Calculated properties

With PBE0-D3(BJ)//ωB97X-D3(BJ), we obtain for the gas-phase ion-pair formation e⁻ + Co(NMe2)2 → Co(NMe2)⁻ + NMe2⁺ (rearranged) + e⁻ (remark: not checked against measurements) a reaction threshold energy from thermochemistry at 0 K of 7.90 eV.